{"compound": "CuCoPtPd", "space_group": "Pmmm", "method": "EAM (force field)", "min. optical phonon freq. at Γ (imag. as negative) [cm-1]": 122.4}
{"compound": "Co3AgCu3", "space_group": "I4mm", "method": "PET-OMat-S (machine-learned potential)", "min. optical phonon freq. at Γ (imag. as negative) [cm-1]": 66.98}
{"compound": "Zr2Ti2BiSb", "space_group": "I4mm", "method": "DFT (PBEsol)", "min. optical phonon freq. at Γ (imag. as negative) [cm-1]": 74.38}
{"compound": "Zr6AuBi2", "space_group": "P-62m", "method": "SevenNet-0 (machine-learned potential)", "min. optical phonon freq. at Γ (imag. as negative) [cm-1]": 28.51}
{"compound": "ordered GeSe0.5Te0.5", "space_group": "Cm", "method": "SevenNet-0 (machine-learned potential)", "min. optical phonon freq. at Γ (imag. as negative) [cm-1]": 70.05}
{"compound": "CdZn4S2Se3", "space_group": "R3m", "method": "Stillinger-Weber (force field)", "min. optical phonon freq. at Γ (imag. as negative) [cm-1]": 48.56}
{"compound": "Zr3IrCo2", "space_group": "P-3m1", "method": "SevenNet-0 (machine-learned potential)", "min. optical phonon freq. at Γ (imag. as negative) [cm-1]": -73.54}
{"compound": "LaPtGaN", "space_group": "P4/nmm", "method": "PET-OMat-S (machine-learned potential)", "min. optical phonon freq. at Γ (imag. as negative) [cm-1]": 70.20}